Simulation summary

*RuOF4 → *RuOF3 + *F on NH*-precovered Ru(0001), 7.9 NH* nm⁻², surface cell area 1.02 nm²
functional: harmonic transition-state theory on optB88-vdW//rev-vdW-DF2
remark: the same calculation in rev-vdW-DF2 missed its lab check on clean surfaces' barriers; the barrier may be too high, as the path starts above the reactants' lowest state; the layer rearranges into a higher form than its reference, and a lower one may exist; may be too fast, as any rise to the separated fragments isn't counted
log₁₀ of the reaction probability per gas-surface collision at 300 °C, without blocking by the layer: 0.0